When the chalcopyrite BeSiN$_{2}$(110) surface (7.2 Å film) is calculated with HSE06, the computed E$_{g}$^dir is 3.836 eV.